DFT results

cubic Fe4 Mg1 Zr1 (F-43m) / SCAN (remark: doubtful: it includes the strain energy of another functional's geometry) / formation energy -0.1 eV/atom
tetragonal Cu2 Hf1 Mg1 (P4/mmm) / vdW-DF3-opt2 / formation energy -0.1 eV/atom
KAgGeCl6 (F-43m) / r2SCAN+rVV10 / formation energy -1.2 eV/atom
trigonal Ba1 O2 Zn1 (P3_121) / HSE / lowest zone-centre optic mode frequency (negative when imaginary) 70.83 cm^-1